First-principles data

Q: What does AM05 give for the Fe-Mn compound FeMn<sub>3</sub> (space group Pm-3m) (remark: doubtful)?
A: The mean atomic volume is 10 Å3/atom.